DFT results

According to DFT-LDA, Pb3STe2 (P-3m1) has a highest zone-centre vibration of the computed cell of 180.8 cm⁻¹. At the MACE-MPA-0 (machine-learned potential) level, tetragonal SnSrO3 shows a highest zone-centre vibration of the computed cell of 714.1 cm⁻¹. According to MACE-MPA-0 (machine-learned potential), ordered CuAl0.5Ga0.5SSe (C2) has a highest zone-centre vibration of the computed cell of 383.2 cm⁻¹ and an energy of mixing from CuAlSSe and CuGaSSe in the I212121 structure of -1.180 meV/atom. At the DFT-LDA level, K2Cs2OAt2 (I4/mmm) shows a highest zone-centre vibration of the computed cell of 278.8 cm⁻¹.